Q: What does r2SCAN give for diffusion of the Co self-interstitial along the coincidence interface of Si-terminated CoSi2(111) with bcc Ta(110) (commensurate 5:8 supercell, rotated 24.7°, with Ta strained 0.5%/-1.5%) (remark: this method missed its lab check; an idealized interface)?
A: The segregation energy from the same defect in bulk CoSi2 (negative if bound) is 0.22 eV.

Task: estimate the rev-vdW-DF2 result for Ti(C6H6)2 on the Si/Ti-terminated C54 TiSi2(131) surface (a < b < c setting).
Answer: shortest bond from adsorbate C to surface Ti 2.35 Å, longest Ti-C bond length within the adsorbate 2.29 Å and longest C-C bond length within the adsorbate 1.46 Å

Q: What does r2SCAN on HSE06 geometries give for a substitutional tungsten impurity at the gallium site in ZnGaInO4 in P2/m, monoclinic (Ga and Zn ordered in rows, charge +2, spin 1/2, about Cs symmetry, nucleus: In with 6 O at 2.15 to 2.32 Å, 3.73 Å from the atom with the most spin) (remark: sensitive to the k-mesh; the isotropic part lacks core polarization)?
A: The isotropic ¹¹⁵In hyperfine coupling a is 99.9 MHz and the axial ¹¹⁵In hyperfine coupling b (A∥ = a + 2b) is 3.93 MHz.

Q: What does PBEsol ΔSCF on r2SCAN+rVV10 geometries give for a surface Al atom (bonded to 3 O, and to F of the adsorbate; 0.3 Å above the adsorbate-free surface's top heavy atom; Al-O 1.68 to 1.78 Å, Al-adsorbate F 1.89 Å) beside intact adsorbed SF4 on bare α-Al2O3 (0001) substrate (adsorbate coverage of 0.73 per nm²) (remark: its lab check passed, but had no case like this; partly dissociated, with a bond stretched by over 18%; its calibration, in a metal, may not carry over; at best metastable, as a reacted form is lower)?
A: The core-level Al 2p3/2 binding energy (from the vacuum level of the adsorbate-free surface, calibrated to one measured line) is 79.29 eV.

Task: estimate the PBEsol on HSE06 geometries result for a substitutional calcium impurity at the aluminum site in AlN (charge 0, spin 1/2, about Cs symmetry, nucleus: Al with 4 N at 1.86 to 1.94 Å, 1.94 Å from the atom with the most spin).
Answer: quadrupole coupling eQVzz/h of ²⁷Al 7.67 MHz and net spin on the atom (in its Voronoi cell) 0.002 electrons

Q: What does transition-state theory on rev-vdW-DF2 give for an individual Bi atom on an uncovered MgO(100) substrate (remark: the same calculation in r2SCAN+rVV10 missed its lab check on barriers; the search for paths was incomplete; a saddle lies slightly off the traced path; the saddle is unconfirmed; assumes that the spin changes freely along the path; the prefactor is assumed, and may be tenfold off)?
A: The rate per path of hopping in the easiest direction (25 °C) is 9.8e+08 s⁻¹, the rate per path of hopping in the easiest direction (100 °C) is 7.1e+09 s⁻¹, the rate per path of hopping in the easiest direction (250 °C) is 7.4e+10 s⁻¹ and the rate per path of hopping in the easiest direction (400 °C) is 2.9e+11 s⁻¹.

Q: What does r2SCAN with a full core hole give for an O atom (neighbours Zn at 1.95 Å (which has 4 O), Zn at 1.98 Å (4 O), In at 2.13 Å (5 O), Zn at 2.21 Å (4 O); 2.35 Å from the defect) at an O vacancy (charge +2; the missing O was bonded to 2 In and 2 Zn; nearest metals In at 2.2 Å, Zn at 2.5 Å, Zn at 2.5 Å, Zn at 2.9 Å and Zn at 3.2 Å) in amorphous indium gallium zinc oxide with an atomic ratio of In:Ga:Zn = 5:1:6 (remark: such values missed their lab check; a learned potential made the glass; includes a lasting rearrangement of the glass)?
A: The shift of the onset of the O K-edge absorption (relative to the same atom without the defect) is -0.43 eV and the shift of the centroid of the O K-edge absorption (relative to the same atom without the defect) is -0.59 eV.

Task: estimate the r2SCAN+rVV10//rev-vdW-DF2 result for Ni(iPr-dad)2 adsorbed on Al/Ni-terminated NiAl(110) precovered with 21.9 Ni per nm² (1.64 nm² cell, iPr-dad: 1,4-diisopropyl-1,4-diazabutadiene) (remark: the same calculation in rev-vdW-DF2 missed its lab check on clean surfaces; may include the slab's own magnetism).
Answer: adsorption energy (negative if bound) -3.18 eV

Task: estimate the RPBE//r2SCAN+rVV10 result for the etch step (*N)SiF3 + CHF3(g) → *N(CHF2) + SiF4(g) (CHF3 breaking the last Si-N back bond; once the site has reacted with 2 HF) on amorphous Si3N4 with F and NH surface densities of 4.3 and 4.3 nm⁻², respectively (initial d(Si-F) = 1.57, 1.58, 1.58 Å and d(Si-N) = 1.67 Å at the reacting Si, 1.67 Å bond broken, cell area 1.16 nm²) (remark: not checked against measurements; its edge-sharing tetrahedra may be unusually reactive; one patch of a glass that a learned potential made; one site of one small amorphous model; the surface is metastable, as it has a lower form).
Answer: reaction energy (from the separated reactants to the separated products) -0.68 eV, reaction energy (from the separated reactants to the adsorbed products, before desorption) -0.53 eV and desorption energy of the gaseous product -0.15 eV

Q: What does PBEsol give for Ru at the Σ7 symmetric tilt GB with (321) boundary plane and [-111] rotation axis in fcc Rh (one impurity atom per 0.81 nm²) (remark: the same calculation in r2SCAN missed its lab check)?
A: The segregation energy from a substitutional site in bulk Rh (negative if bound) (most stable site) is -0.03 eV.

Task: estimate the binary-encounter-Bethe (BEB) theory on Hartree-Fock orbitals with an ωB97M-V threshold result for gaseous VH(vinyl)3 (name: hydridotrivinylvanadium) (remark: not checked against measurements).
Answer: total electron-impact ionization cross section at 8 eV 0.0542 Å², total electron-impact ionization cross section at 10 eV 0.226 Å², total electron-impact ionization cross section at 12 eV 1.17 Å², total electron-impact ionization cross section at 15 eV 3.44 Å², total electron-impact ionization cross section at 20 eV 7.26 Å² and total electron-impact ionization cross section at 30 eV 13.0 Å²

Task: estimate the harmonic transition-state theory on rev-vdW-DF2 result for the reaction Ru(CH2CHCHCH2)(PhEt)* → Ru(PhEt)* + CH2CHCHCH2* on Ru(10-15) precovered with 1.2 PhEt per nm² (1.69 nm² cell, PhEt: ethylbenzene) (remark: this method missed its lab check on clean surfaces' barriers; an adsorbate's ring lies on the surface, and has nearly left its metal; the barrier may be too high, as the path starts above the reactants' lowest state; the saddle has no imaginary mode on a rigid slab; may be too fast, as any rise to the separated fragments isn't counted).
Answer: log10 of the forward rate constant in s⁻¹ (200 °C) 5.0, log10 of the forward rate constant in s⁻¹ (300 °C) 6.5 and log10 of the forward rate constant in s⁻¹ (400 °C) 7.5

Q: What does HSE06 give for interstitial palladium in hexagonal La2O3 in P-3m1, trigonal?
A: The distance from the Pd atom to its nearest neighbour, O (charge -2) is 2.63 Å.

Task: estimate the rev-vdW-DF2 result for the reaction SiH2I2* → SiHI2* + H* on Ni/Si-terminated NiSi(111) precovered with 1.9 (EtCp) per nm² (1.54 nm² cell) (remark: not checked against measurements).
Answer: reaction energy (each species adsorbed separately) -1.11 eV

Task: estimate the HSE06 result for an O interstitial near where Al2O3 meets the (0001) face of GaN (3.8 Å into the amorphous Al2O3 from interface 1, the Ga face, (0001), of GaN against Al2O3, bonded to 2 Al + 1 Ga at charge 0, bonded to 2 Al + 1 Ga at charge -2) (remark: one site in one model; the defect moves or rebonds away from this site).
Answer: net spin moment (charge state -1) 1 μB, length of the O atom's shortest bond, to Al (charge state -1) 1.831 Å, intrinsic atomic orbital (IAO) charge of the O atom (charge state -1) -0.81 e and largest Hirshfeld spin of one atom, on O (charge state -1) 0.51 μB

Task: estimate the transition-state theory on RPBE//r2SCAN+rVV10 result for the reaction AlMe3 → AlMe2* + Me* (dissociative adsorption) on clean monoclinic WO3(001) (1.08 nm² supercell) (remark: r2SCAN+rVV10 missed its lab check on barriers).
Answer: log10 of the rate of crossing the barrier in s⁻¹ (from the gas at 1 Torr, per free site, 200 °C) -15.9, log10 of the rate of crossing the barrier in s⁻¹ (from the gas at 1 Torr, per free site, 300 °C) -13.4 and log10 of the rate of crossing the barrier in s⁻¹ (from the gas at 1 Torr, per free site, 400 °C) -11.6

Task: estimate the ωB97M-V/C-PCM//B3LYP-D4 result for the aqueous cleavage of the Si-O bond of Si(OH)2-O in the ring Si(OH)2O(SiH2O)3 (a cluster model of SiO2) by HF with HCl (explicit solvation by 3 extra waters, 1 molar etchant in preassociated form, associative channel) (remark: this method missed its lab check).
Answer: Gibbs energy barrier at 25 °C (largest rise from the reactants or any minimum reached first) 58.0 kJ/mol and log10 of the Eyring rate per bond in s⁻¹ (25 °C, 1 mol/L of preassociated etchant) 2.6

Task: estimate the r2SCAN+rVV10 result for a surface O atom (bonded to 2 Cu, and to Si of the adsorbate; level with the adsorbate-free surface's top heavy atom) beside reacted SiH2(NEt2)2 (split into C8H21N2Si (on Cu and O) and H (on Cu)) on bare, unpassivated (111) Cu2O (adsorbate coverage of 0.81 per nm²) (remark: another termination may be more stable; the surface is metastable, as it has a lower form; includes a rearrangement of the slab; other products may be lower).
Answer: shortest bond length O-Cu 1.85 Å, longest bond length O-Cu 2.02 Å and bond length O-Si (to the adsorbate) 1.62 Å

Q: What does transition-state theory with Eckart tunneling on ωB97M-V//ωB97X-D3(BJ) give for the gas-phase protolysis Pt(MeCp)(CH3)3 + CH3CH2OH → Pt(CH3CH2O)(CH3)3 + MeCpH (MeCpH: 1-methylcyclopentadiene) (remark: this method missed its lab check on rates)?
A: The log10 of the reaction probability per collision (100 °C, high-pressure limit) is -19.8, the log10 of the reaction probability per collision (200 °C, high-pressure limit) is -16.3, the log10 of the reaction probability per collision (300 °C, high-pressure limit) is -14.5 and the log10 of the reaction probability per collision (400 °C, high-pressure limit) is -13.3.

Task: estimate the HSE06 ΔSCF on r2SCAN+rVV10 geometries result for a surface O atom (bonded to H and 2 Zn; donating an H bond to O; 0.1 Å above the adsorbate-free surface's top heavy atom) beside intact adsorbed C2H4 on hydroxylated wurtzite ZnO(0001) surface with 5.6 OH per nm² in bridge sites (adsorbate coverage of 0.92 per nm²) (remark: the slab has an unscreened polarization field; the slab's own field lowers the top's lines by roughly 0.2 eV against the substrate's; a bond of the surface opens).
Answer: core-level O 1s binding energy (from the vacuum level of the adsorbate-free surface, calibrated to one measured line) 533.73 eV and core-level O 1s binding-energy shift (relative to the substrate's own line) 0.61 eV

Task: estimate the PBE0-D3(BJ)/SMD//B3LYP-D4 result for hydrolysis of the Ge–Si bond in the SiGe cluster model Ge(SiH3)(OH)F-SiH3 by H2O in aqueous solution (associative pathway in pure water, 3 extra explicit H2O) (remark: this method missed its lab check; in ωB97M-V/SMD it lies below a neighboring minimum, so is no barrier from that side).
Answer: Gibbs energy of the first transition state relative to the separated reactants (Ge-O forms and 2 H transfers, 25 °C) 54.0 kJ/mol and Gibbs energy of the third transition state relative to the separated reactants (2 H transfers, 25 °C) 138.4 kJ/mol

Task: estimate the PBEsol ΔSCF on HSE06 geometries result for an O atom (bonded to 2 Al at 1.78 to 1.79 Å and 1 Hf at 2.04 Å; 3.3 Å from the defect's centre; 1.0 Å into the amorphous Al2O3 from the interface) at interstitial H (charge +1; 0.6 Å into the amorphous HfO2 from the interface) in a stack of all-amorphous HfO2-on-Al2O3 stack (remark: atoms' shifts narrowly missed their lab check; one small model of the interface; includes a wider rearrangement of the stack).
Answer: core-level O 1s binding-energy shift (relative to the mean line inside the amorphous Al2O3 without the defect) 0.73 eV, initial-state part of the O 1s shift (relative to the mean line inside the amorphous Al2O3 without the defect) 0.85 eV and final-state (screening) part of the O 1s shift (relative to the mean line inside the amorphous Al2O3 without the defect) -0.12 eV

Task: estimate the r2SCAN result for interstitial O atom in the vicinity of the a-HfO2/a-In3GaZn2O8 interface (1.0 Å inside amorphous HfO2 from interface 1, 2×Hf + 1×O + 1×Zn bonding in charge state +2, 1×Hf + 1×In + 1×Zn in charge state -2) (remark: one site in one model; a metastable level in HSE06; the glass itself may hold the carrier; the same calculation in HSE06 missed its lab check).
Answer: transition level above valence band of amorphous In3GaZn2O8 (-1/-2) 0.45 eV

Q: What does harmonic transition-state theory on RPBE//rev-vdW-DF2 give for the reaction MoO2Cl2* → MoOCl2* + O* on Mo(321) precovered with 5.4 Al per nm² (1.11 nm² cell) (remark: may be too fast, as any rise to the separated fragments isn't counted)?
A: The log10 of the reaction probability per collision from the gas (300 °C) is 0.0.

Task: estimate the r2SCAN on HSE06 geometries result for S on O's site next to interstitial Cu in monoclinic HfO2 in P21/c (charge 0, spin 1/2, on the O site with 3 Hf at a mean 2.08 Å, about C1 symmetry, nucleus: Hf with 7 O at 2.03 to 2.29 Å, 4.4 Å from the atom with the most spin) (remark: this charge is never the stable one).
Answer: net spin on the atom (in its Voronoi cell) 0.021 electrons

Task: estimate the optB86b-vdW result for a bilayer of α-In2Se3-type Ga2Te3 (fourfold side down) on α-In2Se3-type Ga2Te3 (fourfold side up) in AcBbA BaAcB stacking (stacking notation starts at the bottom, capitals mark anions) (remark: not checked against measurements; rough, as the gap is nearly or fully closed; a layer's own planes slip at some shifts, so it may keep its form only by symmetry).
Answer: interlayer shear mode of rigid layers 10.6 cm-1 and interlayer breathing mode of rigid layers 19.4 cm-1

Q: What does RPBE on rescaled r2SCAN geometries give for a free-standing 1.1 nm thick (100) film of CoSi in P2_13, cubic (20 atomic layers, Co/Si termination on both surfaces, each cut 0.87 Å above the next Co/Si layer, ordered N adlayer on the top surface at 5.2 atoms/nm², T = 300 K, transport along the higher-conductance in-plane <100> direction) (remark: not checked against measurements; functionals differ widely on its moments)?
A: The ballistic conductance per width is 3.08 G₀/nm, the ballistic conductance per cross-sectional area is 0.214 ×10¹⁵ S/m², the ratio to the bulk's ballistic conductance per area is 2.84, the ratio to the bulk's conductivity (at the same constant relaxation time) is 2.47, the share of the ballistic conductance in the majority spin channel is 56 % and the ratio to the clean film's ballistic conductance (along the same crystal direction) is 0.772.

Q: What does r2SCAN ΔSCF on HSE06 geometries give for an added N atom (bonded to 1 O at 1.50 Å, 1 Si at 1.74 Å and 1 In at 2.12 Å; 1.6 Å into the amorphous SiO2 from the interface) at an O vacancy with added N (charge +1; 1.6 Å into the amorphous SiO2 from the interface) in a stack of a-SiO2-coated a-InGaZnO4 (model structure 2) (remark: atoms' shifts narrowly missed their lab check; one small model of the interface; a final state kept from drawing electrons into an empty level)?
A: The core-level N 1s binding energy (from the valence band maximum of amorphous InGaZnO4, calibrated to one measured line) is 397.66 eV.

Task: estimate the LAK on r2SCAN geometries result for an O atom (bonded to 1 In, 2 Ga and 1 Zn at 1.87 to 2.28 Å) in amorphous indium gallium zinc oxide with an atomic ratio of In:Ga:Zn = 1:3:6 (melt-quench model no. 6, without defects) (remark: such values missed their lab check; a learned potential made the glass).
Answer: quadrupole coupling C_Q of ¹⁷O -1.59 MHz

Task: estimate the rev-vdW-DF2 result for an ordered monolayer of the carboxylic acid C19H38O2 (R-COOH → RCOO* + ½ H2, R = octadecyl) on theta-TaN(0001) terminated by Ta (4.48 molecules per square nanometre, with 1 in the computational cell) (remark: not checked against measurements; the uncoated surface has a lower, rebuilt form; a carboxylate has bent over, and binds through its carbon too).
Answer: reaction energy per molecule (from the uncoated surface and the gas, negative if favourable) -4.58 eV and reaction energy per area (from the uncoated surface and the gas, negative if favourable) -20.6 eV/nm²

Task: estimate the PBEsol result for a single Pt adatom on 1.5% biaxially tensile-strained Ta(110) (remark: not checked against measurements).
Answer: hopping diffusion barrier in the easiest direction 0.695 eV

Task: estimate the B3LYP-D4/C-PCM result for the third transition state in the aqueous oxidation of the Si-Si bond of SiH2(NH2)-SiH3 (a cluster model of silicon-rich nitride) by H2O2 (3 further explicit waters, etchant at 1 mol/L, multistep oxidation; at this point: 2 Si-O bonds form, Si-Si breaks and O-O breaks).
Answer: Si-Si distance (bond to the leaving group) 2.480 Å, magnitude of the imaginary frequency 521 cm-1, Si-O distance (forming bond) 2.920 Å and angle between the forming bond and the bond to the leaving group 95 degrees